gaseous MoI, name: molybdenum monoiodide
functional: PBE0-D3(BJ)//ωB97X-D3(BJ)
remark: not checked against measurements; includes a large, rough spin-orbit shift
vertical ionization potential: 7.96 eV
adiabatic IE: 7.83 eV

second transition state in the aqueous cleavage of the Si-O bond of Si(OSi(OH)3)(OH)2-OSi(OH)3 (a cluster model of SiO2) by F⁻, 3 further explicit waters, etchant at 1 mol/L, associative path; at this point: Si-O breaks
functional: ωB97M-V/SMD//B3LYP-D4
Wiberg bond index of the Si–O bond to the leaving group: 0.18
q_IAO(central Si): 1.96 e
q_IAO(leaving O): -1.06 e

5-layer stack of WS2 in AbA CaC BcB AbA BaB stacking, sites lettered from the bottom, anions in capitals
functional: LDA
remark: not checked against measurements
E_v vs. top-surface vacuum level: -5.159 eV
E_CBM − E_vac (top side): -4.276 eV

tetragonal (P42/nmc) ZrO₂ co-doped with La on 6.25% and Si on 3.12% of the cation sites, with compensating vacancies on 1.56% of the O sites, stress-free, one quasi-random Zr29La2SiO63 cell
functional: r2SCAN+rVV10
remark: not checked against measurements
one third of the trace of the optical dielectric tensor: 5.00

monolayer of NbOBr₂ isostructural with NbOI₂, at +1% biaxial strain, relaxed from a polar start
functional: PBEsol
remark: not checked against measurements
lattice constant along the metal-oxygen chain axis: 3.902 Å
lattice constant along the halogen-bridged axis: 7.035 Å
distance between the top and bottom atomic planes: 4.15 Å
metal dimerization (long minus short metal-metal distance across the halogen bridges): 0.993 Å
in-plane polarization P_2D: 156 pC/m
mean effective charge of a metal cation over its polar off-centre shift: 9.8 e

P adatom overlayer on Mo(110), 1.12 nm² cell
functional: optB88-vdW//rev-vdW-DF2
remark: at best metastable in rev-vdW-DF2; a forced packing, past saturation
average formation energy per adsorbate with respect to PH₃ and H₂ gases, 17.8 adsorbates/nm²: -0.84 eV

hydrogenated amorphous silicon carbide (SiC:H) with 42% H (modelled as Si40C44H60), reaction Si-C + NH3 → Si-NH2 + H-C of one molecule with one Si-C bond, at one 1.91 Å bond picked for a low transition state and for a low product, with the attacked Si bonded to 1 H and 3 C, and the leaving C to 1 H and 3 Si at angles of 101°, 103° and 131° to the bond
functional: r2SCAN on r2SCAN+rVV10 geometries
remark: the same calculation in r2SCAN+rVV10 missed its lab check on reaction energies; the glass is a bond-switching model
reaction energy ΔE referenced to the isolated molecule and the bare glass, negative if favorable: -0.91 eV

α-PbO₂-type TiO₂ with 1 Mg substituted for Ti and 1 O vacancy per 8 formula units, lowest arrangement found, stress-free
functional: HSE06 on r2SCAN+rVV10 geometries
remark: the same calculation in r2SCAN+rVV10 missed its lab check; these methods wrongly put other TiO2 phases below rutile; the α-PbO2-type cell's phonons weren't tested
energy relative to rutile: 20.7 meV per formula unit

polar orthorhombic (Pca21) Hf0.5Zr0.5O2 with Ce on 6.25% of the cation sites, (111) film at +2% biaxial strain, one quasi-random Hf15Zr15Ce2O64 cell, uniform polarization reversal with the polar and spacer layers swapping roles
functional: HSE06 on r2SCAN+rVV10 geometries
remark: not checked against measurements; may be too low, as this method's own top may lie elsewhere; another path to the same state is lower
ΔE_sw (switching barrier): 24.5 meV per formula unit

HfAs₂ in Pnma, No. 62, r2SCAN structure, axes b < a < c
functional: LAK
resistivity–mean free path product for transport along a, constant-λ approximation: 68.6 ×10⁻¹⁶ Ω m²
product of bulk resistivity and electron mean free path for current along b, with constant mean free path: 103 ×10⁻¹⁶ Ω m²
ρλ along the c axis at constant λ: 166 ×10⁻¹⁶ Ω m²
ρλ (constant λ, from direction-averaged σ): 98.9 ×10⁻¹⁶ Ω m²

(101̄0) slab in vacuum with 6 cation layers cleaved from bulk wurtzite AlN (space group P6_3mc), in-plane lattice relaxed, with areas as cut, bare
functional: one-shot HSE06 on r2SCAN+rVV10 orbitals and geometries
remark: not checked against measurements
surface energy γ (mean of both faces): 2.35 J/m2
energy referenced to the bulk hexagonal wurtzite (P63mc) crystal: 376.6 meV per cation

gas-phase oxidative addition Ir(MeCp) + CH4 → IrH(MeCp)(CH3)
functional: transition-state theory with Eckart tunneling on PBE0-D3(BJ)//ωB97X-D3(BJ)
remark: the same calculation in ωB97M-V missed its lab check on rates; a lower saddle may exist; one step's saddle wasn't found in DFT; needs a change of spin, so may be far slower; overstated, as the saddle lies below the reactants; may be far slower at low pressure; strong spin-orbit coupling is left out
log₁₀ k_∞ at 100 °C (singlet PES, k_∞ in cm³ molec⁻¹ s⁻¹): -9.3
log₁₀ k_∞ at 200 °C (singlet PES, k_∞ in cm³ molec⁻¹ s⁻¹): -9.4
log₁₀ k_∞ at 300 °C (singlet PES, k_∞ in cm³ molec⁻¹ s⁻¹): -9.7
log₁₀ k_∞ at 400 °C (singlet PES, k_∞ in cm³ molec⁻¹ s⁻¹): -10.1

a-HfO₂ slab with 6.7 surface OH per nm², reaction [C4H10O3P]H* + Hf(NMe2)4 → [C4H10O3P]Hf(NMe2)3* + HNMe2 (Hf(NMe2)4 = tetrakis(dimethylamido)hafnium) at a full inhibitor layer of butylphosphonic acid (bound by BuPO3H2 + OH* → PC4H10O3* + H2O; 3.3 per nm²), 1.19 nm² cell
functional: HSE06-D3(BJ)//r2SCAN+rVV10
remark: not checked against measurements; from a constrained structure, not a true saddle; one patch of a glass that a learned potential made; the top may be a constrained point on the way into the layer
E_TS − E(separated reactants): -0.46 eV

antiparallel bilayer of PtS2 on HfS2 in AbC CbA stacking, sites lettered from the bottom, anions in capitals, strained to a common lattice
functional: r2SCAN+rVV10
remark: not checked against measurements
E_tot − E_tot(AbC AcB stacking): 77.76 meV per unit cell
vertical distance between the nearest atomic planes of adjacent layers: 3.633 Å
electrostatic potential difference (vacuum above minus vacuum below): 95.8 mV

amorphous oxide with a metal composition of In:Ga:Zn = 2:1:1, O atom (bonded to 3 In and 1 Zn; 3.87 Å from the defect) at an O vacancy (charge 0; the missing O was bonded to 2 In, 1 Ga and 1 Zn; nearest metals Zn at 1.4 Å, In at 2.3 Å, In at 2.4 Å, Ga at 2.4 Å and Zn at 3.5 Å)
functional: LAK on r2SCAN geometries
remark: such values missed their lab check; a learned potential made the glass; it may ionize in a larger cell
nuclear quadrupole coupling constant C_Q of ¹⁷O: 2.01 MHz

reaction HCl + Si(OH)(NHSiH₃)₃ → SiH₃(NH₂) + SiCl(OH)(NHSiH₃)₂ in aqueous solution, undissociated molecules at 1 mol/L in pure water, no explicit solvent
functional: DLPNO-CCSD(T)/CBS//B3LYP-D4 plus ωB97M-V/SMD solvation
remark: checked against only a few measurements
reaction free energy at 25 °C: -31.3 kJ/mol